| formula | symmetry | case | method | remark | result |
|---|---|---|---|---|---|
| HgLiAsS4 | I-4, no. 82 | - | r2SCAN+rVV10 | - | crystal density 4.08 g/cc; E_coh 2.96 eV per atom |
| HfGe2O6 | P4_2/mnm, no. 136 | temperature: 300, grain: 20, mass of: Hf, mass: 72.6 | Boltzmann equation in PET-MAD, on a structure that the potential relaxed and DFT didn't, with Hf's mass set to 72.6 | - | direction-averaged κL (20 nm grains, 300 K, MLIP phonon BTE, one element's mass altered) 7.05 W/(m K) |
| Ba4YBi2SbO12 | P4/mmm | - | HSE06 | - | calculated electronic band gap 1.74 eV |
| Mo3Zn2O8 | P6_3mc, no. 186 | temperature: 300 | Boltzmann equation in the hybrid HSE06 | - | average lattice thermal conductivity at 300 K from the Boltzmann transport equation (HSE06) 9.87 W/(m K); lattice thermal conductivity along the least conductive direction at 300 K (BTE, HSE06) 6.84 W/(m K); κL,max/κL,min at 300 K (HSE06, BTE) 1.66; mean relative phonon linewidth at 300 K (BTE, HSE06) 1.20 %; relative coherence contribution to the lattice thermal conductivity at 300 K (BTE, HSE06) 3.00 % |
| FeTi2NbO8 | Amm2 | - | r2SCAN+U | - | calculated direct band gap 2.42 eV; calculated E_gap with SO coupling 2.32 eV |
| FeSmCaO4 | Aem2, no. 39 | - | r2SCAN+U | 4f moments left out | net spin moment 0.00 μB per atom |
| TiPd2O6 | C2/m, no. 12 | temperature: 300 | Boltzmann equation in r2SCAN | - | direction-averaged lattice contribution to the thermal conductivity at 300 K from Boltzmann transport theory at the r2SCAN level 4.17 W/(m K); mean fractional phonon linewidth ⟨Γ/ω⟩ at T = 300 K from r²SCAN 7.6 %; off-diagonal share of the lattice thermal conductivity at 300 K from r2SCAN Boltzmann transport 21.91 % |
| HfMnLa2O6 | P2_1/c, no. 14 | temperature: 300 | HSE06 | - | τ_4ph⁻¹/τ_tot⁻¹ for heat-carrying phonons at T = 300 K (HSE06, Boltzmann equation) 8.9 %; phonon mean free path at which the normalized cumulative κL reaches 0.5 (BTE with HSE06, T = 300 K) 33.1 nm |
| RbCeCuSe3 | Cmcm | - | a photodiode's simulation (drift-diffusion, with HSE06's gap and carriers and r2SCAN+rVV10's spectrum) | - | efficiency-bandwidth product 0.00 GHz; quantum efficiency under 980 nm illumination 0.00 % |
| SnNa2GeBr6 | R3, no. 146 | (10-11) slab | r2SCAN+rVV10 | - | specific surface energy 0.23 J/m^2 |
| TiSc3B8 | Fmmm, no. 69 | - | r²SCAN | - | G 220 GPa; Young's modulus (Y) 489 GPa |
| LaTlSe2 | R-3m, no. 166 | - | HSE06 | - | calculated electronic band gap 2.09 eV |